DFT results

4H-SiC (space group P63mc), Mn_i diffusion, path: the lowest for long-range travel within one plane, charge +2 / r²SCAN (remark: the supercell may bias an open shell's anisotropy; not checked against measurements) / slope of migration energy vs. tensile biaxial strain in the (001) plane 63 meV/% / smallest signed change in migration barrier per unit tensile strain over all orientations, uniaxial stress along [100] 9 meV/% / upper limit over orientations of the slope of hopping barrier versus tensile strain, uniaxial loading along [100] 51 meV/%